α-NbO2 in I41/a, neutral Nb vacancy (site 2 of 2), 48-atom cell, O-rich by LAK (remark: doubtful: it includes the strain energy of another functional's geometry) -> formation energy -4.66 eV